compound  space group  method  net magnetic moment [μB per atom]
TiPbS2  R-3m  DFT (r2SCAN)  0.1
PuAgTlBr6  P-31c  r2SCAN+U  0.4
FeCrTa2  P4/mmm  DFT (r2SCAN)  0.0
EuRhF6  P-1  DFT (r2SCAN)  0.8
Al3Ca2Si3O13  P21/m  DFT (r2SCAN)  0.0
MoMnF5  C2/c  r2SCAN+U  0.3
GdMn3V4O12  R-3  r2SCAN+U  1.4
CoRhIr  P3m1  DFT (r2SCAN)  0.0
Sc4ZrCo  C2/m  DFT (r2SCAN)  0.0
InAgBa3  Cmcm  r2SCAN+rVV10  0.0
CdNa6F12  R-3  DFT (r2SCAN)  0.2
Co5FeMn6  Immm  DFT (r2SCAN)  1.9
KCuH2Se2O6Cl  P2/c  r2SCAN+U  0.0
AuBa5O  C2/c  DFT (r2SCAN)  0.0
NiSrS2  P4/nmm  DFT (r2SCAN)  0.0
Cr2MnSrO8  P-3m1  r2SCAN+U  0.4